Computed values

r²SCAN run on Y₂HfO₅ (space group C2/c) finished: calculated largest eigenvalue gap in the neighborhood of the Fermi level = 5.163 eV, calculated gap between the highest occupied and lowest unoccupied levels = 5.163 eV
HSE run on ZnIn₆SiN₈ (space group P4̄2m), substitutional antimony on the silicon site (SbSi), 1/4 substitution (remark: doubtful: it includes the strain energy of another functional's geometry) finished: energy of substitution = 4.3 eV
r²SCAN+rVV10 run on Lu₅Ga₃O (space group Fmmm), neutral gallium vacancy (VGa) (9-fold site), calculated in a cell of 36 atoms finished: D(E) averaged from about 0.4 eV below to about 0.4 eV above EF = 0.494 states/eV per atom
LDA run on Ca₂Pt₃PdZn₄ (space group C222) finished: D(E) averaged from about 0.4 eV below to about 0.4 eV above EF = 0.300 states/eV per atom